lithium sodium sulfate (NaLiSO4) in P1
functional: HSE06
calculated band-gap energy: 7.39 eV